Calculated properties

Sr2Mg2BiSb (space group I4mm) (1 + 1 superlattice) was studied in PET-OMat-S (machine-learned potential), where its mean atomic volume equals 30.8 Å3/atom.
Within HSE06+D3(BJ), a freestanding sheet of Ta2CSeTe (two monolayers in the same orientation, tellurium above carbon) is found to have a calculated energy gap of 0.00 eV.
PtAuAg2 (space group P-3m1) (3 + 3 superlattice) was studied in MACE-MPA-0 (machine-learned potential), where its B_0 equals 132 GPa.
Within HISS, HfIrSi (space group Pnma) is found to have a D(E) averaged from about 0.4 eV below to about 0.4 eV above E_F of 0.393 states/eV per atom.
InSeS (space group C2/m) was studied in PBEsol, where its mean atomic volume equals 22.6 Å3/atom.
tetragonal NiIn2 (space group I4/mcm, #140) was studied in LDA (remark: doubtful: it includes the strain energy of another functional's geometry), where its formation energy equals -0.16 eV atom⁻¹.
BaFeCoP2 (space group I-4m2) was studied in HSE06, where its D(E) averaged from about 0.4 eV below to about 0.4 eV above E_F equals 0.268 states/eV per atom.
Within PET-OMAD-S+D3(BJ) (machine-learned potential), trigonal InBiTeSe (space group P3m1, #156) (3/3 superlattice) is found to have a B_0 of 45 GPa.
A sheet of Te2As2S (two layers, parallel, Te over S) was studied in LDA, where its IP equals 5.06 eV.
Within PBEsol, monoclinic MgAlGaSe4 (space group P2, #3) (2/2 superlattice) is found to have a mean atomic volume of 24.9 Å3/atom.
Within r²SCAN, a sheet of ZrSeHI (two layers, turned 180°, Se over I) is found to have a calculated minimum direct energy gap of 0.539 eV.
Within LDA, rhombohedral Ca4Zn2Al (space group R-3m, #166) is found to have a D(E) averaged from about 0.4 eV below to about 0.4 eV above E_F of 0.695 states/eV per atom.
Sr3Ca3Sn2O (space group P3m1) (1 + 1 superlattice) was studied in MACE-MPA-0 (machine-learned potential), where its B_0 equals 32 GPa.
Within PBEsol, SrCaAg2P2 (space group P-3m1) is found to have a formation energy of -0.78 eV atom⁻¹.
orthorhombic ordered TaMo1.5W1.5 (space group Pmmm, #47) (1/1 superlattice) was studied in HSE06, where its mean atomic volume equals 16.1 Å3/atom.
Within PET-OMat-S (machine-learned potential), tetragonal HfNbMn2 (space group P4/mmm, #123) is found to have a formation energy of -0.17 eV atom⁻¹.